Calculated properties

N on O's site in monoclinic HfO2 [P21/c] (on the 4e site with 3 Hf + 1 O neighbours at a mean 2.19 Å) was studied in DD-RSH-CAM (remark: a charge may not be stable; this method missed its lab check), where its (+4/+3) defect level above the top of the valence band equals 1.98 eV, its (+4/+3) defect level below the bottom of the conduction band equals 4.80 eV, its (+3/+2) defect level above the top of the valence band equals 2.05 eV, its (+3/+2) defect level below the bottom of the conduction band equals 4.73 eV, its (+2/+1) defect level above the top of the valence band equals 2.39 eV and its (+2/+1) defect level below the bottom of the conduction band equals 4.39 eV.